Calculated properties

| Crystal | Symmetry | Case | experiment | Theory | Result |
|---|---|---|---|---|---|
| TiNiCuSi2 | I-4m2 | - | - | MACE-MPA-0 (machine-learned potential) | lowest Γ-point phonon frequency excluding acoustic modes (imaginary reported as negative) 138.8 cm⁻¹ |
| LaCo2BGe | I4mm | - | - | PBEsol | lowest Γ-point phonon frequency excluding acoustic modes (imaginary reported as negative) 130.3 cm⁻¹; phonon-limited basal-plane resistivity at 300 K 47.34 μΩ-cm; phonon-induced electrical resistivity in the c direction at 300 K 15.28 μΩ-cm; electron-phonon coupling constant λ 0.290; mean free path of electrons at 300 K 5.753 nm |
| Tl2ICl | Amm2 | under biaxial strain of -1% in the (001) plane | - | r2SCAN+rVV10 | lowest Γ-point phonon frequency excluding acoustic modes (imaginary reported as negative) 15.98 cm⁻¹ |
| W5Pt | Cmmm | - | - | HSE06 | lowest Γ-point phonon frequency excluding acoustic modes (imaginary reported as negative) -54.60 cm⁻¹ |
| beta-PbO2 | P42/mnm | +2.4% biaxial strain in the (100) plane | - | PBEsol | lowest Γ-point phonon frequency excluding acoustic modes (imaginary reported as negative) 66.77 cm⁻¹ |
| HgGeCl6 | R-3 | - | - | PBEsol | lowest Γ-point phonon frequency excluding acoustic modes (imaginary reported as negative) 41.65 cm⁻¹; mean electronic dielectric constant ε∞ 5.238; n_avg (long-wavelength limit, mean over directions) 2.289 |
| α-PbO | P4/nmm | +3% uniaxial strain along [001] | unstrained PbO (phase not stated): thermal conductivity = 2.8 W/(m K) (298 K), thermal conductivity = 2.77 W/(m K) (ceramic, 311 K, bulk density 7.98 g/cm3, not fully dense), thermal conductivity = 2.77 W/(m K) (ceramic, 310.9 K, bulk density 7.98 g/cm3) | rev-vdW-DF2 | lowest Γ-point phonon frequency excluding acoustic modes (imaginary reported as negative) 80.68 cm⁻¹; mean κ_lat (T = 300 K) 6.765 W/m-K; in-plane (⊥ c) lattice thermal conductivity at 300 K 9.618 W/m-K; c-axis phonon thermal conductivity κph at T = 300 K 1.059 W/m-K; κl,avg (300 K, no isotope scattering) 6.772 W/m-K |
| BaAg2Se2 | P-3m1 | - | - | PBEsol | lowest Γ-point phonon frequency excluding acoustic modes (imaginary reported as negative) 39.47 cm⁻¹ |
| RbKCaH4 | I4mm | - | - | r²SCAN | lowest Γ-point phonon frequency excluding acoustic modes (imaginary reported as negative) 67.15 cm⁻¹; mean electronic dielectric constant ε∞ 2.761; n_avg (long-wavelength limit, mean over directions) 1.662; double refraction (ne − no) -0.013 |
| Ta3Mg | P4/mmm | in the Ta3In lattice | - | PBEsol | lowest Γ-point phonon frequency excluding acoustic modes (imaginary reported as negative) 101.2 cm⁻¹ |
| Sc4Se3SCl4 | Fmm2 | - | - | HSE06+D3(BJ) | lowest Γ-point phonon frequency excluding acoustic modes (imaginary reported as negative) 83.13 cm⁻¹ |
| Li2PbGeS3Se | Cm | - | - | PBEsol | lowest Γ-point phonon frequency excluding acoustic modes (imaginary reported as negative) 26.67 cm⁻¹; mean electronic dielectric constant ε∞ 8.365; n_avg (long-wavelength limit, mean over directions) 2.892 |
| BaYAu2 | P4/mmm | - | - | PET-OMat-S (machine-learned potential) | lowest Γ-point phonon frequency excluding acoustic modes (imaginary reported as negative) 43.35 cm⁻¹ |
| BaCu2O3 | Cmmm | - | - | MACE-MPA-0 (machine-learned potential) | lowest Γ-point phonon frequency excluding acoustic modes (imaginary reported as negative) 97.75 cm⁻¹ |
| IrPtCuAl | Pmmm | - | - | PBEsol | lowest Γ-point phonon frequency excluding acoustic modes (imaginary reported as negative) 75.78 cm⁻¹ |
| CuHg2BSe2S2 | Pmn2_1 | - | - | SevenNet-l3i5 (machine-learned potential) | lowest Γ-point phonon frequency excluding acoustic modes (imaginary reported as negative) 21.82 cm⁻¹ |